DFT results

We ran ωB97X-D3(BJ) on the reaction of MoCl₅ with Si₂H₆ to form Mo(SiH₃)Cl₄ and SiH₃Cl in the gas phase and found that its bond length r(Mo–Cl) (reactant 1, reacting bond) is 2.28 angstrom, its MBO(Mo–Cl) for the reacting bond in the first reactant is 1.13, its net charge on the Mo atom in reactant 1 by Hirshfeld partitioning is 0.65 e, its d(Si–Si) of the reacting bond in the second reactant is 2.33 angstrom, its MBO of the reacting Si–Si bond in reactant 2 is 0.95 and its Hirshfeld charge of the reacting Si atom in the second reactant is 0.2 e.
We ran ωB97X-D3(BJ) on gaseous MoCl2(OEt) (name: dichloro(ethoxo)molybdenum) and found that its distance from central Mo to ligand Cl is 2.271 angstrom, its interatomic distance d(Mo-O) is 1.841 angstrom, its chlorine–molybdenum–chlorine angle is 123 ° and its Cl–Mo–O angle is 118 °.
When the MoOCl₄···SiH₂ reactant complex on the gas-phase insertion pathway to MoO(SiH₂Cl)Cl₃ (calculated as a singlet) is calculated with ωB97X-D3(BJ), the d(Mo–Cl) for the bond broken by the reaction is 2.44 angstrom, the Mo-Cl Mayer bond order (bond broken by the reaction) is 0.68, the Mo-Si bond distance (bond that forms during the reaction) is 3.15 angstrom, the Mayer bond order of the Mo–Si bond formed in the reaction is 0.28, the Si-Cl bond distance (bond that forms during the reaction) is 2.30 angstrom and the Mayer bond order of the Si–Cl bond formed in the reaction is 0.61.
When the reactant complex (RC) for the ligand-exchange reaction MoCl₅ + Zn(C₂H₅)₂ → Mo(C₂H₅)Cl₄ + Zn(C₂H₅)Cl in the gas phase (calculated as a doublet) is calculated with ωB97X-D3(BJ), the d(Mo–Cl) for the bond broken by the reaction is 2.24 angstrom, the Mo-Cl Mayer bond order (bond broken by the reaction) is 1.10, the d(Zn–C) for the bond broken by the reaction is 1.97 angstrom, the Zn-C Mayer bond order (bond broken by the reaction) is 0.96, the Mo-C bond distance (bond that forms during the reaction) is 4.13 angstrom and the Mayer bond order of the Mo–C bond formed in the reaction is 0.00.
We ran ωB97X-D3(BJ) on gaseous MoCl(PMe3) (name: chloro(trimethylphosphine)molybdenum) and found that its interatomic distance d(Mo-Cl) is 2.351 angstrom, its interatomic distance d(Mo-P) is 2.497 angstrom and its Cl–Mo–P angle is 180 °.
When the gas-phase ligand exchange MoO2Br2 + BCl3 → MoO2BrCl + BBrCl2 is calculated with ωB97X-D3(BJ), the length of the newly formed Mo–Cl bond in the first product is 2.24 angstrom, the Mayer bond order of the first product's new molybdenum–chlorine bond is 1.00, the charge on Mo in the first product from Hirshfeld population analysis is 0.86 e, the length of the newly formed B–Br bond in the second product is 1.90 angstrom, the MBO of the newly formed B–Br bond in product 2 is 1.34 and the Hirshfeld charge of the boron atom in the second product is 0.14 e.
When the gas-phase reaction MoOCl4 + Si(NH2)(OSiH3)3 → MoO(NHSi(OSiH3)3)Cl3 + HCl (second reactant: a molecular model of an amino group on oxide; surface modeled: silicon oxynitride) is calculated with ωB97X-D3(BJ), the bond length r(Mo–Cl) (reactant 1, reacting bond) is 2.27 angstrom, the MBO(Mo–Cl) for the reacting bond in the first reactant is 1.09, the net charge on the Mo atom in reactant 1 by Hirshfeld partitioning is 0.82 e, the bond distance d(H–N) (reactant 2, reacting bond) is 1.01 angstrom and the Mayer bond order of the reacting H-N bond in the second reactant is 0.93.
When the transition state of the gas-phase protolysis MoCl5 + HI → MoCl4I + HCl (doublet path) is calculated with ωB97X-D3(BJ), the length of the breaking Mo–Cl bond is 2.49 angstrom, the order of the breaking molybdenum-chlorine bond from Mayer analysis is 0.71, the length of the breaking H–I bond is 1.79 angstrom, the order of the breaking hydrogen-iodine bond from Mayer analysis is 0.59, the interatomic distance R(Mo-I) of the incipient bond is 2.89 angstrom and the Mayer bond index for the forming Mo-I bond is 0.65.